With rev-vdW-DF2//r2SCAN+rVV10, we obtain for RuO4 adsorbed on a full inhibitor layer of 1,2,4-triazole (bound by triazole → C2H2N3* + ½ H2; 5.6 per nm²) on pristine TiN(100) (1.78 nm² periodic slab model) (remark: not checked against measurements) an E_ads of the molecule (negative = bound) of -0.40 eV.

With RPBE ΔSCF on r2SCAN+rVV10 geometries, we obtain for a surface Al atom (bonded to 6 Ni and 4 Al, and to C of the adsorbate; 0.1 Å below the adsorbate-free surface's top heavy atom; one of 2 alike) beside intact adsorbed C2H2 on bare NiAl(110) (coverage 1.08 per nm²) (remark: its lab check passed, but had no case like this) an Al 2p3/2 chemical shift referenced to the substrate's own Al 2p3/2 line of -0.08 eV.

With r2SCAN, we obtain for an O atom (neighbours Zn at 1.90 Å (which has 3 O), In at 2.21 Å (4 O), In at 2.27 Å (4 O), In at 2.37 Å (6 O); 2.87 Å from the defect) at an O vacancy (charge +1; the missing O was bonded to 1 In and 3 Zn; nearest metals In at 2.2 Å, Zn at 2.2 Å, Zn at 2.3 Å, Zn at 2.5 Å and Zn at 3.7 Å) in a-In–Ga–Zn–O with cation ratio In:Ga:Zn = 2:1:2 (remark: a learned potential made the glass; it may ionize in a larger cell; this form is never the stable one in HSE06) a site-projected s spin magnetisation (PAW sphere) of 0.010 electrons and an on-site p spin magnetisation within the PAW radius of 0.054 electrons.

With r2SCAN+rVV10//rev-vdW-DF2, we obtain for the reaction Ir(acac)(CO)* → Ir(acac)* + CO* on Si-terminated IrSi(011) (axes b < a < c) (acac: acetylacetonate) (remark: the same calculation in rev-vdW-DF2 missed its lab check; the barrier may be far too high, as the path may not begin at the reactant's lowest pose) an activation energy (Ea) relative to the adsorbed reactant state of 2.20 eV.

With harmonic transition-state theory on r2SCAN+rVV10//rev-vdW-DF2, we obtain for the dissociation of adsorbed (CH3)3CNH2 into adsorbed CH3C(CH2)(CH3)NH2 and H on F-precovered Ir(111) (11.6 F atoms per nm²) (periodic surface cell of 1.03 square nanometres) (remark: the same calculation in rev-vdW-DF2 missed its lab check on clean surfaces' barriers; any barrier to entering the layer is left out; may be too fast, as any rise to the separated fragments isn't counted) a log10(reaction probability per collision from the gas) at 300 °C, site blocking by the layer ignored of 0.0.

With scalar-relativistic r2SCAN, we obtain for the phosphorus–rubidium neutral-atom pair in isolation (lowest-energy state found, ratio of the interatomic potential to the unscreened nuclear repulsion) (remark: not checked against measurements) a Coulomb screening factor for atoms 1.1 Å apart of 0.0109, a Coulomb screening factor for atoms 1.2 Å apart of 0.00787, a Coulomb screening factor for atoms 1.3 Å apart of 0.00564, a Coulomb screening factor for atoms 1.4 Å apart of 0.00402, a Coulomb screening factor for atoms 1.5 Å apart of 0.00286 and a Coulomb screening factor for atoms 1.6 Å apart of 0.00204.

Calculations on interstitial O in loosely packed, low-density amorphous InGaZnO4 (5.53 g/cm³) with DD-PBE0 (remark: a learned potential made the glass; not checked against measurements, and a related check on crystals missed) yield a std. dev. of the charge-state transition level ε(0/-2) over sites of 0.27 eV and a σ[ε(0/-2) − EV] over sites of 0.33 eV.

With LAK + Boltzmann transport with a constant mean free path, we obtain for 1H-CaAlSi (space group P-6m2) (cell and coordinates from the r²SCAN meta-GGA) (remark: not checked against measurements) a transverse ordinary magnetoresistance Δρ/ρ0 (three-axis mean, B × mean free path = 100 T·nm) of 0.38 %, a transverse ordinary magnetoresistance Δρ/ρ0 (three-axis mean, B × mean free path = 1000 T·nm) of 17 %, a longitudinal Lorentz-force magnetoresistance Δρ/ρ0 (three-axis mean, B × mean free path = 100 T nm) of 0.22 % and a longitudinal Lorentz-force magnetoresistance Δρ/ρ0 (three-axis mean, B × mean free path = 1000 T nm) of 12 %.

Calculations on an O atom (bonded to 3 Zn; to 4 Zn without the defect; 3.97 Å from the defect) at an O vacancy holding one H (charge -1; as H on metal; the missing O was bonded to 1 Ga and 3 Zn; nearest metals Zn at 1.5 Å, Zn at 1.6 Å, Zn at 1.8 Å, Zn at 2.0 Å and Zn at 3.3 Å) in amorphous Ga-Zn oxide (Ga:Zn = 1:2) with r2SCAN (remark: not checked against measurements; a learned potential made the glass; metals trap two of the electrons, and in HSE06 such forms are almost never as stable as charge +1; without the cell's charged background, about 0.2 eV higher per unit of positive charge; with the core hole its sign may differ) yield an O 1s BE shift (initial state only) vs. mean O BE of the defect-free film of -0.70 eV and a change in the atom's initial-state O 1s binding energy on introducing the defect of -0.35 eV.

With HSE06 on r2SCAN+rVV10 geometries, we obtain for the perovskite modification of BaTiO3 ((001) film at +2% biaxial strain, space group Amm2) (remark: not checked against measurements) a calculated band gap of 3.85 eV.

Calculations on W on Cu's site at the top of the slip by 1/6[11-2] on (111) in Cu (space group Fm-3m) with RPBE on r2SCAN geometries (remark: not checked against measurements) yield an E_seg at the site nearest the fault plane, negative for binding of 0.023 eV and an E_seg at the most stable site near the fault, negative for binding of -0.002 eV.

Calculations on the gas-phase dissociation InMe3(thf) → InMe2(thf) + CH3 (thf: tetrahydrofuran) with ωB97M-V//ωB97X-D3(BJ) (remark: not checked against measurements) yield a BDE at 0 K of 2.87 eV.